Calculated properties

Compound & Space group & Theory & Remark & Result \\
\hline
ordered W₀.₅Mo₀.₅Ge₀.₅Si₁.₅ & No. 8 & PET-OMAD-S (machine-learned potential) & - & shear modulus (Hill average) 155.2 GPa; Young's modulus (Hill average) 370.2 GPa; Poisson's ratio (Hill average) 0.193; longitudinal speed of sound in a polycrystal 6.800 km/s; transverse speed of sound in a polycrystal 4.194 km/s; elastic Debye temperature 575.7 K \\
Co₂Ni₂Ga₃Hg & No. 69 & MACE-MPA-0 (machine-learned potential) & - & shear modulus (Hill average) 39.70 GPa; Young's modulus (Hill average) 109.5 GPa; highest zone-centre vibration of the computed cell 260.6 cm⁻¹; energy of mixing from CoNiGa2 and CoNiHg2 in the P4/mmm structure 65.05 meV/atom; Poisson's ratio (Hill average) 0.379; longitudinal speed of sound in a polycrystal 4.482 km/s \\
ordered Mg₀.₅Hg₀.₅Te & No. 12 & DFT (PBEsol) & - & shear modulus (Hill average) 10.78 GPa; Young's modulus (Hill average) 27.77 GPa; Poisson's ratio (Hill average) 0.288; longitudinal speed of sound in a polycrystal 2.285 km/s; transverse speed of sound in a polycrystal 1.247 km/s; elastic Debye temperature 135.2 K \\
ordered Cd₀.₇₅Zn₀.₂₅S₀.₅Te₀.₅ & No. 156 & DFT (PBEsol) & - & shear modulus (Hill average) 16.41 GPa; Young's modulus (Hill average) 44.48 GPa; elastic constant C11 74.51 GPa; elastic constant C12 41.30 GPa; elastic constant C13 35.29 GPa; elastic constant C33 90.38 GPa \\
HfTiPtS₆ & No. 156 & rVV10 & - & shear modulus (Hill average) 27.76 GPa; Young's modulus (Hill average) 68.82 GPa; elastic constant C11 147.3 GPa; elastic constant C12 37.11 GPa; elastic constant C13 16.52 GPa \\
copper(I) tetrabromoaluminate (CuAlBr₄) & No. 82 & DFT-LDA & - & shear modulus (Hill average) 10.47 GPa; Young's modulus (Hill average) 26.16 GPa; elastic constant C11 25.22 GPa; elastic constant C12 8.65 GPa; elastic constant C13 15.57 GPa \\
CdHgZn3Te5 & Imm2 & Stillinger-Weber (force field) & - & shear modulus (Hill average) 18.66 GPa; Young's modulus (Hill average) 49.59 GPa; Poisson's ratio (Hill average) 0.329; longitudinal speed of sound in a polycrystal 3.419 km/s; transverse speed of sound in a polycrystal 1.728 km/s; elastic Debye temperature 184.6 K \\
TiNb₅N₆ & No. 189 & PET-OMat-S (machine-learned potential) & - & shear modulus (Hill average) 162.4 GPa; Young's modulus (Hill average) 414.6 GPa; elastic constant C11 525.7 GPa; elastic constant C12 209.3 GPa; elastic constant C13 179.3 GPa; elastic constant C33 592.7 GPa \\
RbTaOIBr₃ & No. 1 & HSE06+D3(BJ) & - & shear modulus (Hill average) 13.88 GPa; Young's modulus (Hill average) 33.26 GPa; highest zone-centre vibration of the computed cell 589.2 cm⁻¹; energy of mixing from RbTaOBr4 and RbTaOI4 in the C2 structure 9.002 meV/atom; Poisson's ratio (Hill average) 0.198 \\
Fe₆AlGe & No. 123 & MACE-MPA-0 (machine-learned potential) & - & shear modulus (Hill average) 56.56 GPa; Young's modulus (Hill average) 152.4 GPa; elastic constant C11 190.8 GPa; elastic constant C12 151.3 GPa; elastic constant C13 156.5 GPa; elastic constant C33 190.6 GPa \\
LaMgZn₂ & No. 38 & MACE-MPA-0 (machine-learned potential) & doubtful: it relaxed to a cell whose proportions differ from the given one's by over 8% & shear modulus (Hill average) 17.53 GPa; Young's modulus (Hill average) 46.01 GPa; Poisson's ratio (Hill average) 0.312; longitudinal speed of sound in a polycrystal 3.497 km/s; transverse speed of sound in a polycrystal 1.826 km/s; elastic Debye temperature 213.2 K \\
MgW₄AlC₂ & No. 187 & MACE-MPA-0 (machine-learned potential) & - & shear modulus (Hill average) 65.96 GPa; Young's modulus (Hill average) 172.5 GPa; elastic constant C11 236.2 GPa; elastic constant C12 115.5 GPa; elastic constant C13 105.8 GPa; elastic constant C33 218.9 GPa \\
BaZnS₂O₈ & No. 148 & DFT (PBEsol) & - & shear modulus (Hill average) 32.17 GPa; Young's modulus (Hill average) 81.63 GPa; elastic constant C11 117.9 GPa; elastic constant C12 39.97 GPa; elastic constant C13 40.71 GPa \\
HfNb₂C₃ & No. 164 & SevenNet-l3i5 (machine-learned potential) & - & shear modulus (Hill average) 165.7 GPa; Young's modulus (Hill average) 413.1 GPa; elastic constant C11 478.0 GPa; elastic constant C12 151.1 GPa; elastic constant C13 179.7 GPa; elastic constant C33 464.5 GPa \\
ZrSn2 & I4/mcm & PET-MAD-S 1.6 (machine-learned potential) & doubtful & shear modulus (Hill average) 51.77 GPa; Young's modulus (Hill average) 128.3 GPa; Poisson's ratio (Hill average) 0.239; longitudinal speed of sound in a polycrystal 4.678 km/s; transverse speed of sound in a polycrystal 2.738 km/s; elastic Debye temperature 303.8 K \\
Be₃MgS₃Se & No. 156 & SevenNet-0+D3(BJ) (machine-learned potential) & - & shear modulus (Hill average) 32.19 GPa; Young's modulus (Hill average) 84.40 GPa; elastic constant C11 119.2 GPa; elastic constant C12 49.61 GPa; elastic constant C13 44.83 GPa; elastic constant C33 156.4 GPa \\